DFT results

Sc3Ir2Sn (P4/mmm), (101) surface, 9.0 Å film; PBEsol; work function Φ 3.68 eV
Bi₃PS₃ (P2₁/m), (010) surface, slab thickness = 6.1 Å; HSE06; work function Φ 4.76 eV
TiCoSi (P21/m), (010) surface, 5.5 Å film; PBEsol; work function Φ 4.56 eV
MnGeS₄ (C2/m), ultrathin sheet, 2 ML; r2SCAN+rVV10; work function Φ 6.48 eV
VW₃Cr₄ (P4/mmm), (110) surface, slab thickness = 8.4 Å; r2SCAN; work function Φ 4.86 eV
RuNi₄Al₅ (P4/m), (101) surface, slab thickness = 10.7 Å; LDA; work function Φ 4.73 eV
Hf₂PtGe₂ (C2/m), (010) surface, slab thickness = 6.1 Å; r2SCAN; work function Φ 4.52 eV
MgNi₅, slab cut parallel to the (010) plane, ≈11 Å thick, Ni → Pt substitution at the outermost Ni sites; mBEEF (remark: doubtful); work function Φ 5.49 eV
Sc₂Ni₂Si (Immm), (100) surface, slab thickness = 7.8 Å; SOGGA; work function Φ 3.93 eV
HfTa₄Ir₅ (P4/mmm), (110) surface, slab thickness = 4.1 Å; PBEsol; work function Φ 4.39 eV
B19 WIr, (001) surface, slab thickness = 19.2 Å; PBEsol; work function Φ 5.19 eV
BiSb₃SeTe₅, point defect Pb_Sb (site 2 of 3) in a sheet, site fraction 1/6; revTPSS (remark: doubtful); work function Φ 5.13 eV
HfAuN, slab cut parallel to the (010) plane, thickness: approx. 10 Å, indexing: ordered cell; PBEsol; work function Φ 4.08 eV
EuHg₃ (P6₃/mmc), (0001) surface, slab thickness = 5.0 Å; MGGAC (remark: not the ground state); work function Φ 3.67 eV
Hf6Sn2Ge, (10-10) film, about 13 Å thick (on the ordered crystal's own axes); PBEsol; work function Φ 4.07 eV
Zr₄GeC₂As, slab cut parallel to the (112̄0) plane, ~8 Å thick; optB88-vdW; work function Φ 3.78 eV